Calculated properties

free-standing (100) slab of nonpolar orthorhombic (Pbcn) Hf0.5Zr0.5O2 with 2 cation layers, indices based on a 4.9 × 5.7 × 5.2 Å unit cell, layered Hf/Zr ordering, bare surfaces / r2SCAN+rVV10 (remark: not checked against measurements; the film left that phase as it relaxed, and what it became depends on the search; the k-mesh can miss a band edge) / ionisation energy (mean of both faces): 6.65 eV / electron affinity (mean of both faces): 1.97 eV / theoretical band gap (counting any surface states): 4.68 eV